Computed values

compound; space group; system; functional; phonon ⟨Γ/ω⟩ at 300 K (MLIP, BTE) [%]; relative weight of the Wigner coherence term in κ_lat at 300 K (BTE with an ML interatomic potential) [%]; fraction of the scattering of heat-carrying phonons arising from four-phonon (4ph) processes at 300 K in a Boltzmann transport calculation with a machine learning interatomic potential (MLIP) [%]; MLIP-BTE mean free path Λ50 at 50% thermal conductivity accumulation at 300 K [nm]
Cu2NiTeO6; I212121; temperature: 300, grain: 20; Boltzmann equation in PET-OMat, on a structure that the potential relaxed and DFT didn't; 7.04; 47.21; 13.4; 22.0